Calculated properties

| compound | symmetry | system | method | result | experiment |
|---|---|---|---|---|---|
| orthorhombic PdNi2AgIn2 | Cmmm | - | MACE-MPA-0 (machine-learned potential) | Voigt–Reuss–Hill shear modulus 31.78 GPa; aggregate Young's modulus Y (VRH) 85.14 GPa; Poisson's ratio (Voigt–Reuss–Hill average) 0.339; aggregate compressional wave velocity V_P 3.944 km/s; transverse acoustic velocity v_T in polycrystalline form 1.945 km/s; θ_D from the mean sound velocity 245.8 K | - |
| trigonal CsRbTeF6 | P3 | -1% (0001) biaxial strain | r²SCAN+SOC | elastic strain energy 0.499 meV per atom; mean in-plane stress (negative in compression) -0.428 GPa | - |
| trigonal As2O3 | P31c | external pressure of 5 GPa | HSE06 | theoretical minimum direct band gap 3.722 eV | As2O3 (monoclinic, P21/c) at ambient pressure: band gap = 4.0 eV |
| monoclinic AsSeCl | C2/m | external pressure of 4 GPa | TASK | theoretical minimum direct band gap 1.722 eV | - |